Simulation summary

Calculations on lacunar spinel V4GeSe8(001) surface (F-43m) (15.1-Å-thick slab) with BLYP yield a calculated energy band gap of 0.0 eV.